Simulation summary

Boltzmann equation in the hybrid HSE06, with Ba's mass set to 34.3 predicts that perovskite barium metastannate (temperature: 300, mass of: Ba, mass: 34.3) has a wave-like tunneling fraction of κ_L at 300 K from the HSE06 Boltzmann transport equation with one element's atomic mass altered of 2.87 %, a relative contribution of four-phonon processes to the scattering of heat-carrying modes at 300 K, from the HSE06 Boltzmann transport equation with the atomic mass of one element modified of 14.1 %, a Λ_50% of κ_L accumulation (300 K, BTE, HSE06, one element's mass changed) of 20.8 nm, an a-axis phonon thermal conductivity κ_ph at T = 300 K from HSE06 Boltzmann transport with one element's mass artificially changed of 10.71 W/mK, a κ_L along b at 300 K (BTE, HSE06, one element's mass modified) of 10.71 W/mK and a lattice thermal conductivity along the c axis at 300 K (BTE, HSE06) with the atomic mass of one element altered of 10.71 W/mK.
Boltzmann equation in the hybrid HSE06, with Mg's mass set to 112.4 gives chalcopyrite MgP₂Sn (temperature: 300, mass of: Mg, mass: 112.4) a wave-like tunneling fraction of κ_L at 300 K from the HSE06 Boltzmann transport equation with one element's atomic mass altered of 0.00 %, a relative contribution of four-phonon processes to the scattering of heat-carrying modes at 300 K, from the HSE06 Boltzmann transport equation with the atomic mass of one element modified of 12.0 %, a Λ_50% of κ_L accumulation (300 K, BTE, HSE06, one element's mass changed) of 449.7 nm, an a-axis phonon thermal conductivity κ_ph at T = 300 K from HSE06 Boltzmann transport with one element's mass artificially changed of 25.14 W/mK, a κ_L along b at 300 K (BTE, HSE06, one element's mass modified) of 25.14 W/mK and a lattice thermal conductivity along the c axis at 300 K (BTE, HSE06) with the atomic mass of one element altered of 27.57 W/mK.
Boltzmann equation in the hybrid HSE06, with Be's mass set to 70 predicts that BeMgSe₂ [I4̄2d] (temperature: 300, mass of: Be, mass: 70.0) has a wave-like tunneling fraction of κ_L at 300 K from the HSE06 Boltzmann transport equation with one element's atomic mass altered of 1.27 %, a relative contribution of four-phonon processes to the scattering of heat-carrying modes at 300 K, from the HSE06 Boltzmann transport equation with the atomic mass of one element modified of 7.4 %, a Λ_50% of κ_L accumulation (300 K, BTE, HSE06, one element's mass changed) of 102.9 nm, an a-axis phonon thermal conductivity κ_ph at T = 300 K from HSE06 Boltzmann transport with one element's mass artificially changed of 14.59 W/mK, a κ_L along b at 300 K (BTE, HSE06, one element's mass modified) of 14.59 W/mK and a lattice thermal conductivity along the c axis at 300 K (BTE, HSE06) with the atomic mass of one element altered of 13.94 W/mK.
Boltzmann equation in the hybrid HSE06, with Mg's mass set to 72.6 gives MgSc₂Te₄ [C2/m] (temperature: 300, mass of: Mg, mass: 72.6) a wave-like tunneling fraction of κ_L at 300 K from the HSE06 Boltzmann transport equation with one element's atomic mass altered of 5.06 %, a relative contribution of four-phonon processes to the scattering of heat-carrying modes at 300 K, from the HSE06 Boltzmann transport equation with the atomic mass of one element modified of 7.2 %, a Λ_50% of κ_L accumulation (300 K, BTE, HSE06, one element's mass changed) of 17.2 nm, an a-axis phonon thermal conductivity κ_ph at T = 300 K from HSE06 Boltzmann transport with one element's mass artificially changed of 1.82 W/mK, a κ_L along b at 300 K (BTE, HSE06, one element's mass modified) of 2.88 W/mK and a lattice thermal conductivity along the c axis at 300 K (BTE, HSE06) with the atomic mass of one element altered of 2.13 W/mK.